Calculations on zinc-site titanium in Zn2SnO4 (space group P4_122, no. 91) (Wyckoff 4a site with 6 O neighbours, mean distance 2.13 Å, under the most favourable growth conditions, Δμ_Ti = -4.46 eV and Δμ_Zn = -0.48 eV relative to the elemental phases) with r2SCAN with HSE06 band edges (remark: not checked against measurements) yield an energy of formation for net charge +2 with the electron chemical potential at the VBM of -4.97 eV and a defect formation energy with EF halfway between the VBM and CBM of -1.70 eV.